Simulation summary

* Cr2ScK4F12 (Fdd2, #43): a study of an altermagnet's splitting in HSE06 (with r2SCAN's k-mesh correction) (remark: from a coarse k-mesh) mean altermagnetic splitting in HSE06 0.100 eV
* ReLi2O3 (R-3c, #167): a study of an altermagnet's splitting in HSE06 (with r2SCAN's k-mesh correction) mean altermagnetic splitting in HSE06 0.050 eV
* perovskite VNaF3: HSE06 mean altermagnetic splitting in HSE06 0.001 eV
* MnBaO2 (Ima2, #46): a study of an altermagnet's splitting in HSE06 (with r2SCAN's k-mesh correction) mean altermagnetic splitting in HSE06 0.028 eV
* V2AlS4 (I-4m2, #119): a test of r2SCAN's magnetic order (no splitting calculated) mean altermagnetic splitting in HSE06 0.000 eV
* Nb2MnTeS3 (Pc, #7): a test of r2SCAN+rVV10's magnetic order (no splitting calculated) mean altermagnetic splitting in HSE06 0.000 eV
* CuTlCl2F (Cmme, #67): a study of an altermagnet's splitting in HSE06 (with r2SCAN+rVV10's k-mesh correction) (remark: from a coarse k-mesh) mean altermagnetic splitting in HSE06 0.033 eV
* VFe2O5 (Cmc21, #36): a test of r2SCAN+U's magnetic order (no splitting calculated) mean altermagnetic splitting in HSE06 0.000 eV
* PtMnO4 (Fdd2, #43): a study of an altermagnet's splitting in HSE06 (with r2SCAN's k-mesh correction) (remark: from a coarse k-mesh) mean altermagnetic splitting in HSE06 0.061 eV
* Mn2TiO2F4 (P42nm): a study of an altermagnet's splitting in HSE06 (with r2SCAN+U's k-mesh correction) mean altermagnetic splitting in HSE06 0.058 eV
* FeVO4H2 (Fdd2, #43): a study of an altermagnet's splitting in HSE06 (with r2SCAN's k-mesh correction) (remark: from a coarse k-mesh) mean altermagnetic splitting in HSE06 0.029 eV
* CuFeO5P (C2/c, #15): a study of an altermagnet's splitting in HSE06 (with r2SCAN+rVV10's k-mesh correction) mean altermagnetic splitting in HSE06 0.086 eV
* VRbBr3 (P63/mmc, #194): a test of r2SCAN+U+rVV10's magnetic order (no splitting calculated) mean altermagnetic splitting in HSE06 0.000 eV
* TcCrI6 (P42/m, #84): a test of r2SCAN+rVV10's magnetic order (no splitting calculated) mean altermagnetic splitting in HSE06 0.000 eV
* calcite-type VBO3 (R-3c, #167): a test of r2SCAN+U's magnetic order (no splitting calculated) mean altermagnetic splitting in HSE06 0.000 eV
* MoKF4 (C2/m, #12): a study of an altermagnet's splitting in HSE06 (with r2SCAN's k-mesh correction) mean altermagnetic splitting in HSE06 0.004 eV
* perovskite NiLiH3: a test of r2SCAN's magnetic order (no splitting calculated) mean altermagnetic splitting in HSE06 0.000 eV
* hexagonal MnCsF3: HSE06 mean altermagnetic splitting in HSE06 0.000 eV
* FeCuCsF6 (P21, #4): a test of r2SCAN+rVV10's magnetic order (no splitting calculated) mean altermagnetic splitting in HSE06 0.000 eV
* Mn2GeO4 (I-42d, #122): a study of an altermagnet's splitting in HSE06 (with PBEsol's k-mesh correction) (remark: from a coarse k-mesh) mean altermagnetic splitting in HSE06 0.032 eV
* Mn2RbAsPo (I4mm, #107): a study of an altermagnet's splitting in HSE06 (with r2SCAN's k-mesh correction) (remark: from a coarse k-mesh) mean altermagnetic splitting in HSE06 0.274 eV
* Cu2V2O7 (Fdd2): a study of an altermagnet's splitting in HSE06 (with r2SCAN's k-mesh correction) (remark: from a coarse k-mesh) mean altermagnetic splitting in HSE06 0.017 eV
* MnLiH3 (R3c, #161): a study of an altermagnet's splitting in HSE06 (with r2SCAN's k-mesh correction) mean altermagnetic splitting in HSE06 0.066 eV
* ReVBr6 (Pnnm, #58): a test of r2SCAN+U+rVV10's magnetic order (no splitting calculated) mean altermagnetic splitting in HSE06 0.000 eV
* Cs2OsBrClF4 (Fmm2): a test of r2SCAN+rVV10's magnetic order (no splitting calculated) mean altermagnetic splitting in HSE06 0.000 eV
* Fe2GeO5 (C2/c, #15): a test of r2SCAN+U's magnetic order (no splitting calculated) mean altermagnetic splitting in HSE06 0.000 eV
* MnSbS2Cl (Pnma, #62): a test of r2SCAN+rVV10's magnetic order (no splitting calculated) mean altermagnetic splitting in HSE06 0.000 eV
* Mn2CaSrGe2 (P4mm, #99): a test of r2SCAN's magnetic order (no splitting calculated) mean altermagnetic splitting in HSE06 0.000 eV
* Cu2(AsO4)F (C2/c): a study of an altermagnet's splitting in HSE06 (with r2SCAN's k-mesh correction) mean altermagnetic splitting in HSE06 0.052 eV
* CdCuO2 (C2, #5): a test of r2SCAN's magnetic order (no splitting calculated) mean altermagnetic splitting in HSE06 0.000 eV
* CuGaO5P (C2/c, #15): a study of an altermagnet's splitting in HSE06 (with r2SCAN's k-mesh correction) (remark: from a coarse k-mesh) mean altermagnetic splitting in HSE06 0.048 eV
* perovskite CaRhO3 (Pnma): a test of r2SCAN's magnetic order (no splitting calculated) mean altermagnetic splitting in HSE06 0.000 eV